DFT results

Within detailed balance with unit sticking on r²SCAN+rVV10//rev-vdW-DF2, RuOF3 adsorbed on the Ru(0001) surface (remark: the same calculation in rev-vdW-DF2 missed its lab check on binding energies) is found to have a log₁₀ of the desorption rate coefficient in s⁻¹ at 200 °C of -35.0, a log₁₀ of the desorption rate coefficient in s⁻¹ at 300 °C of -25.6 and a log₁₀ of the desorption rate coefficient in s⁻¹ at 400 °C of -19.1.

BH2F adsorbed on the Ir(211) surface was studied in detailed balance with unit sticking on r²SCAN+rVV10//rev-vdW-DF2 (remark: the same calculation in rev-vdW-DF2 missed its lab check on binding energies; a bond is so stretched that an adsorbate may be little more than its pieces; some starts fell apart, so it may be short-lived), where its log₁₀ of the desorption rate coefficient in s⁻¹ at 200 °C equals -1.0, its log₁₀ of the desorption rate coefficient in s⁻¹ at 300 °C equals 2.0 and its log₁₀ of the desorption rate coefficient in s⁻¹ at 400 °C equals 4.1.

Within detailed balance with unit sticking on optB88-vdW//rev-vdW-DF2, ZnF2 adsorbed on Mo(110) (remark: the same calculation in rev-vdW-DF2 missed its lab check on binding energies; an adsorbate has partly split; some starts fell apart, so it may be short-lived) is found to have a log₁₀ of the desorption rate coefficient in s⁻¹ at 200 °C of -14.0, a log₁₀ of the desorption rate coefficient in s⁻¹ at 300 °C of -8.9 and a log₁₀ of the desorption rate coefficient in s⁻¹ at 400 °C of -5.4.

Within detailed balance with unit sticking on optB88-vdW//rev-vdW-DF2, cyclo[CH(SiI3)CHCHCHCH] adsorbed on Ni/Si-terminated NiSi(111) (remark: the same calculation in rev-vdW-DF2 missed its lab check on binding energies) is found to have a log₁₀ of the desorption rate coefficient in s⁻¹ at 200 °C of -1.8, a log₁₀ of the desorption rate coefficient in s⁻¹ at 300 °C of 2.0 and a log₁₀ of the desorption rate coefficient in s⁻¹ at 400 °C of 4.7.

SiH2I2 on a tetragonal MoSi2(110) surface terminated by both Mo and Si atoms was studied in detailed balance with unit sticking on rev-vdW-DF2 (remark: this method missed its lab check on binding energies), where its log₁₀ of the desorption rate coefficient in s⁻¹ at 200 °C equals -13.0, its log₁₀ of the desorption rate coefficient in s⁻¹ at 300 °C equals -7.8 and its log₁₀ of the desorption rate coefficient in s⁻¹ at 400 °C equals -4.2.

Within detailed balance with unit sticking on RPBE//rev-vdW-DF2, Zn(ads) on W(110) (remark: the same calculation in rev-vdW-DF2 missed its lab check on binding energies) is found to have a log₁₀ of the desorption rate coefficient in s⁻¹ at 200 °C of 2.0, a log₁₀ of the desorption rate coefficient in s⁻¹ at 300 °C of 4.0 and a log₁₀ of the desorption rate coefficient in s⁻¹ at 400 °C of 5.5.

cod adsorbed on Rh(211) (cod: 1,5-cyclooctadiene) was studied in detailed balance with unit sticking on r²SCAN+rVV10//rev-vdW-DF2 (remark: the same calculation in rev-vdW-DF2 missed its lab check on binding energies; the slab's lower magnetic state isn't used), where its log₁₀ of the desorption rate coefficient in s⁻¹ at 200 °C equals -15.2, its log₁₀ of the desorption rate coefficient in s⁻¹ at 300 °C equals -9.4 and its log₁₀ of the desorption rate coefficient in s⁻¹ at 400 °C equals -5.3.